Calculated properties

According to r²SCAN, tetragonal HfVGe (101) (I4/mmm, #139) (top layer a half layer of V, then Hf) has a local moment on the vanadium atoms nearest the surface of 2.25 Bohr magnetons.

At the r²SCAN level, rhombohedral AgIrF₆ (10-14) (R-3, #148) (top layer F, then F) shows a local moment on the iridium atoms nearest the surface of 0.86 Bohr magnetons.

At the r²SCAN level, orthorhombic Ba₄PdTaO₈ (010) (Cmmm, #65) (top layer 2 O, then 2 Ba) shows a local moment on the palladium atoms nearest the surface of 0.59 Bohr magnetons.

According to r2SCAN+U, 3R-cuprous chromite (01-15) (top layer a half layer of Cu, then CrO₂) has a local moment on the chromium atoms nearest the surface of 2.36 Bohr magnetons.

According to r²SCAN, tetragonal Nb₂FeB₂ (100) (P4/mbm, #127) (top layer a half layer of Fe, then B) has a local moment on the iron atoms nearest the surface of 2.82 Bohr magnetons.

According to r2SCAN+U, orthorhombic AlWO₄ (100) (Cmmm, #65) (top layer O, then AlWO₂) has a local moment on the tungsten atoms nearest the surface of 0.26 Bohr magnetons.

According to r²SCAN, hexagonal Lu₂CoAl₃ (10-11) (P6₃/mmc, #194) (top layer a half layer of Co, then Al) has a local moment on the cobalt atoms nearest the surface of 1.43 Bohr magnetons.

At the r2SCAN+U level, ilmenite-type CoMnO₃ (10-14) (top layer O, then 2 O) shows a local moment on the manganese atoms nearest the surface of 2.60 Bohr magnetons and a local moment on the cobalt atoms nearest the surface of 2.50 Bohr magnetons.

At the r²SCAN level, A-type gadolinium oxide (10-11) (top layer a half layer of O, then Gd) shows a local moment on the gadolinium atoms nearest the surface of 6.82 Bohr magnetons.

According to r²SCAN, the (201) surface of Yb2MgSi2 (P4/mbm) (ending in Si over Yb) has a local moment on the ytterbium atoms nearest the surface of 0.12 Bohr magnetons.

At the r2SCAN+U level, the (001) surface of Ni3(BO3)2 (Pnnm) (ending in Ni over 2 O) shows a local moment on the nickel atoms nearest the surface of 1.63 Bohr magnetons.

According to r2SCAN+U+rVV10, the (001) surface of Rb2MnCl4 (I4/mmm) (ending in Cl over Rb) has a local moment on the manganese atoms nearest the surface of 4.44 Bohr magnetons.